Calculated properties

r²SCAN on r²SCAN+rVV10 geometries predicts that C2/m β-Ga₂O₃ as a free-standing (001) film of 6 cation layers (indexed using lattice parameters 12.2, 3.0 and 5.8 Å, 2×1 simulation cell, 2 H₂O per 37 Å² added to each of the two surfaces) (remark: not checked against measurements) has an energy relative to the bulk β (C2/m) phase and free H2O at 0 K of -38.4 meV per cation.